Simulation summary

Task: estimate the r2SCAN meta-GGA result for substitutional La on the Zn site in zincite (ZnO) (charge state +1).
Answer: radial distance R of the 3 nearest O atoms from La 2.25 Å, k_stretch(La–O) for the 3 nearest O atoms 8.2 eV/Å², interatomic distance r(La–O) to the 4th closest O atom 2.29 Å and spring constant along the line from lanthanum to the 4th closest oxygen atom 6.9 eV/Å²

Q: What does r2SCAN meta-GGA give for substitutional La on the In site in ZnInGaO₄ (R3m) (modeled as ordered, uncharged defect)?
A: The radial distance R of the 6 nearest O atoms from La is 2.39 Å and the k_stretch(La–O) for the 6 nearest O atoms is 4.1 eV/Å².